formula & symmetry & case & theory & result \\
\hline
CdGa$_4$SSb$_4$ & R3m & Cl interstitial (Cl$_\text{i}$) & the study of a defect (r2SCAN+rVV10, against HSE06's band edges) & defect formation energy at mid-gap under the most favorable growth conditions 1.78 eV; formation energy of the interstitial with the Fermi level at midgap, referenced to the pure element -0.16 eV \\
Ag$_2$CdSnTe$_4$ (silver cadmium tin telluride) & I$\bar{4}$2m & Cu interstitial (Cu$_\text{i}$) & the study of a defect (r2SCAN, against HSE06's band edges) & defect formation energy at mid-gap under the most favorable growth conditions 0.75 eV; formation energy of the interstitial with the Fermi level at midgap, referenced to the pure element 0.60 eV \\
AgCuGa$_2$O$_4$ (silver copper gallium oxide) & P$\bar{6}$m2 & H interstitial (H$_\text{i}$) & the study of a defect (r2SCAN, against HSE06's band edges) & defect formation energy at mid-gap under the most favorable growth conditions 1.46 eV \\
MgHg$_2$S$_3$ (magnesium mercury sulfide) & Imm2 & Tl atom occupying a Mg lattice site (Tl$_\text{Mg}$) & the study of a defect (r2SCAN+rVV10, against HSE06's band edges) & defect formation energy at mid-gap under the most favorable growth conditions -0.21 eV; formation energy of the defect on its preferred site (Fermi level at midgap, most favourable chemical potentials) -0.21 eV \\
ordered Hf$_{0.5}$Ti$_{0.5}$O$_2$ & P2$_1$2$_1$2 & Ar interstitial (Ar$_\text{i}$) & the study of a defect (r2SCAN, against HSE06's band edges) & defect formation energy at mid-gap under the most favorable growth conditions 6.15 eV; formation energy of the interstitial with the Fermi level at midgap, referenced to the pure element 6.15 eV \\
BiTaO4 & Pnna & Sn on Ta's site & the study of a defect (r2SCAN, against HSE06's band edges, with one trapped carrier's self-interaction removed) & defect formation energy at mid-gap under the most favorable growth conditions 0.24 eV \\
Ag$_3$InGa$_2$Se$_6$ (silver indium gallium selenide) & I$\bar{4}$ & Mg interstitial (Mg$_\text{i}$) & the study of a defect (r2SCAN+rVV10, against HSE06's band edges) & defect formation energy at mid-gap under the most favorable growth conditions 1.75 eV; formation energy of the interstitial with the Fermi level at midgap, referenced to the pure element -0.66 eV \\
tungsten hexaazide (W(N$_3$)$_6$) & P$\bar{3}$ & S interstitial (S$_\text{i}$) & the study of a defect (r2SCAN+rVV10, against HSE06's band edges) & defect formation energy at mid-gap under the most favorable growth conditions 0.76 eV; formation energy of the interstitial with the Fermi level at midgap, referenced to the pure element 0.16 eV \\